{"compound": "tetragonal sodium bismuth antimonide (Na3Bi4Sb)", "space_group": "P4/mmm, #123", "method": "r²SCAN+rVV10", "net spin moment [μ_B/atom]": 0.0}